Computed values

| compound | case | functional | remark | on-site spring constant k_min of carbon in the most compliant direction [eV/Å²] | on-site IFC of C (intermediate axis) [eV/Å²] | on-site force constant of C along the stiffest direction [eV/Å²] |
|---|---|---|---|---|---|---|
| beta-trisilicon tetranitride | carbon replacing silicon (CSi), neutral charge state | DFT-PBEsol | its small supercell probably lowers the symmetry | 24.3 | 25.9 | 27.6 |